Calculations on the (110) surface plane of tetragonal RhIr4 in I4/m (12.8 Å thick film) with HSE yield a density of states within about 0.2 eV of the Fermi energy of 0.875 states/eV per atom.
With GGA-PBEsol, we obtain for trigonal Pt2HfO6 in P-31m (remark: without LO-TO splitting) a top zone-centre optical mode of 741 cm⁻¹.
With GGA-PBEsol, we obtain for a neutral Si vacancy (site 3 of 11) in GeSi15 in Amm2 (32-atom cell, Si-rich) a defect formation energy of 3.33 eV.
Calculations on the (001) surface plane of orthorhombic MgB4 in Pnma (14.8 Å thick film) with TPSS (remark: doubtful: it includes the strain energy of another functional's geometry) yield a specific surface energy of 2.28 J/m2.
With r2SCAN+SOC, we obtain for the (311) surface of fcc Ir in Fm-3m (3.5 Å film) an E_vac − EF of 5.22 eV. When Ir (fcc, Fm-3m) is measured, the work function is 5.3 eV (polycrystal).
With optB86b-vdW, we obtain for a neutral O interstitial defect (O_i) in tetragonal Zn4CaGe3 in P4/mmm (32-atom supercell, elemental reference states) (remark: doubtful: it includes the strain energy of another functional's geometry) a defect formation energy of -0.89 eV.
With LDA, we obtain for Zn replacing Ca (Zn_Ca) in orthorhombic CaGeO3 perovskite (25% Zn doping) a theoretical largest energy gap near the Fermi level of 2.162 eV and a theoretical electronic gap between occupied and empty levels of 2.162 eV.
Calculations on Nb substituting for Ti in TiMoMn4 in F-43m (1 in 4) with LDA (remark: doubtful: it includes the strain energy of another functional's geometry) yield an energy of substitution of 0.39 eV.
With SevenNet-0 (machine-learned potential), we obtain for monoclinic AuPtCa4 in C2/c (remark: without LO-TO splitting) a top zone-centre optical mode of 201 cm⁻¹.
Calculations on tetragonal TiHfGe in P4/nmm with r²SCAN yield a density of states within about 0.4 eV of the Fermi energy of 0.722 states/eV per atom.
With DD-PBE0, we obtain for a neutral I vacancy (site 1 of 3) in Y2H2BrI3 in P3m1 (32-atom cell) a theoretical largest energy gap near the Fermi level of 1.996 eV, a theoretical electronic gap between occupied and empty levels of 1.522 eV, a total spin magnetic moment of the cell of 1 μ_B and a largest atomic spin magnetic moment of 0.141 μ_B.
Calculations on the (10-10) surface plane of trigonal CrLiRb2Br6 in P-3m1 (12.6 Å thick film) with r2SCAN+rVV10 yield a largest atomic spin magnetic moment of 2.945 μ_B.
With Stillinger-Weber (force field), we obtain for the (100) surface of Zn6S5Te in C2 (11.6 Å film) a specific surface energy of 1.11 J/m2.
With r²SCAN, we obtain for the (010) surface plane of monoclinic AlCuSeTe in Cc (8.2 Å thick film) an ionization potential (IP) of 5.29 eV.
Calculations on orthorhombic Ge3Si2C3 in Fmm2 with PET-OMat-S+D3(BJ) (machine-learned potential) yield a mean atomic volume of 13.3 Å3/atom.
With HSE12s, we obtain for the (0001) surface plane of rhombohedral W4Ti3 in R-3m (19.0 Å thick film) an E_vac − EF of 4.44 eV.
Calculations on the (001) surface plane of tetragonal Ni2Mn3 in P4/mmm (7.6 Å thick film) with AM05 yield a density of states within about 0.2 eV of the Fermi energy of 1.602 states/eV per atom, a spin polarization P close to the Fermi level of -0.38 % and a largest atomic spin magnetic moment of 3.089 μ_B.
With HSE, we obtain for O substituting for N in HfTi3C2N2 in R-3m (1 in 8) a density of states within about 0.4 eV of the Fermi energy of 0.251 states/eV per atom.
With LDA, we obtain for a neutral Na vacancy (V_Na) in tetragonal GaCd2NaO4 in I-42m (40-atom simulation cell) (remark: doubtful: the moment doesn't fit the electron count, so bands are partly filled on this k-mesh) a total spin magnetic moment of the cell of 0.890 μ_B and a largest atomic spin magnetic moment of 0.103 μ_B.
Calculations on trigonal Sn6CuAu3Ni2 in P-31m with SevenNet-0 (machine-learned potential) yield a mean atomic volume of 20.6 Å3/atom.
With SOGGA11, we obtain for a neutral Ni vacancy (4-fold site) in ScNi3B2 in Imma (36-atom cell) a density of states within about 0.4 eV of the Fermi energy of 0.529 states/eV per atom.
Calculations on cubic CuNiYMg in F-43m with SevenNet-l3i5 (machine-learned potential) yield an E_f of -0.26 eV per atom.
Calculations on the (110) surface plane of tetragonal NiTiZr2 in P4mm (8.7 Å thick film) with GGA-PBEsol yield a specific surface energy of 1.79 J/m2.
With HSE, we obtain for the (100) surface of Ir4Ni in I4/m (11.9 Å film) a density of states within about 0.2 eV of the Fermi energy of 0.811 states/eV per atom.